Crystal  Space group  Theory  Remark  Magnetic moment [Bohr magnetons per atom]
La2MnVO6  P21/c  r²SCAN  -  0.60
Ge3 Ta1 Ti4  No. 162  r²SCAN  -  0.00
Cr1 Mo12 Si23  No. 1  r²SCAN  -  0.08
Mg3AuAl4(HPO4)4(PO4)4·8H2O  No. 1  r²SCAN  the magnetic order is undecided  0.01
Au1 Hf3 N1  No. 63  r²SCAN  -  0.00
Au1 Hf4 Pd1  No. 123  r²SCAN  -  0.00
Cr1 P1  No. 62  r²SCAN  -  0.00
As3 C1 V5  No. 193  PBEsol  -  0.00
Pd1 Th2  No. 140  r2SCAN+rVV10  -  0.00
NbSe5  Cmcm  rev-vdW-DF2  -  0.00
C6 Ca3 Fe1 Mg2 O18  No. 2  r2SCAN+U  -  0.00
Zr7Pd16Ga8Sb  Fm-3m  PBEsol  -  0.00
Cd1 In2 S4  No. 82  r2SCAN+rVV10  -  0.00
SmCuS2  P21/c  r²SCAN  4f moments left out  0.00
MnCoGe4  I4/m  r²SCAN  -  0.15
Cd1 Ge2 O5  No. 2  r2SCAN+rVV10  -  0.00